Computed values

At the PBE+D3 level, beta-Sn (I41/amd) (+2% equibiaxial strain in (001), other strain components zero) shows a D(E) averaged from about 0.2 eV below to about 0.2 eV above EF of 0.492 states/eV per atom and a mean magnitude of the group velocity on the Fermi surface of 12.54 10⁵ m/s.